Hf2NbC2 (space group C2/c, no. 15) | PBEsol | calculated density: 11.19 g/cm3 | E_hull (compound itself excluded from the hull): 60 meV/atom | N(EF): 0.39 per eV per atom
CeMoN2 (space group Pnma) | r2SCAN (remark: +1.18 eV and +0.75 eV on other faces) | ΔE(H*) − ΔE(OH*) computed with r2SCAN: 0.91 eV
Ba7Sr8YO2(O2)15 (space group P1, no. 1) | r2SCAN | G-modulus: 35 GPa | Young's modulus: 92 GPa
LiPdGa2 (space group Fm-3m, no. 225), (221) facet | r2SCAN (remark: perhaps lowered by a distortion) | γ_surf: 0.8 J/m2